First-principles data

r2SCAN run on ZrPtIn5 (space group P4/mmm), neutral C interstitial, 28-atom cell finished: average DOS within approximately ±0.4 eV of the Fermi level = 0.377 states/eV per atom
HSE06 run on Pt₅NiAl₉ (space group P3m1), neutral Ni(Al) (site 3 of 9), 45-atom supercell finished: average DOS within approximately ±0.4 eV of the Fermi level = 0.200 states/eV per atom
HSE06 run on WRu₂Al (space group Fm3̄m) finished: average DOS within approximately ±0.4 eV of the Fermi level = 0.888 states/eV per atom
GFN1-xTB (tight binding) run on Ge5Si2C (space group Pm), Al substituting for Ge (site 4 of 5), 5% Al finished: average DOS within approximately ±0.4 eV of the Fermi level = 0.308 states/eV per atom
LDA run on bcc iron, Sb(Fe), 1/32 substitution finished: average DOS within approximately ±0.4 eV of the Fermi level = 0.981 states/eV per atom, spin polarization near the Fermi level = 25.42 %, total spin magnetic moment of the cell = 64.33 Bohr magnetons, maximum spin magnetic moment on a single atom = 2.119 Bohr magnetons
vdW-DF3-opt1 run on AlB2-type zirconium diboride finished: average DOS within approximately ±0.4 eV of the Fermi level = 0.109 states/eV per atom
rev-vdW-DF2 run on Ta₈Pt (space group I4/mmm), neutral v(Ta) (14-fold site), 27-atom supercell finished: average DOS within approximately ±0.4 eV of the Fermi level = 0.841 states/eV per atom
HSE06 run on HfNbZr₂Ti₄As₄ (space group Amm2) finished: average DOS within approximately ±0.4 eV of the Fermi level = 0.428 states/eV per atom, highest Γ-point phonon frequency of the simulation cell = 376.8 cm^-1, mixing energy relative to HfZrTi₂As₂ and NbZrTi₂As₂ in the Cmcm structure = -4.249 meV per atom